Simulation summary

* cubic Au₄GeSb₃ (Pm3̄m): r²SCAN formation energy from the elements 0.03 eV/atom
* tetragonal CsNiC₂N₂Br (I4/mmm): optPBE-vdW total magnetic moment per atom 0.14 μB per atom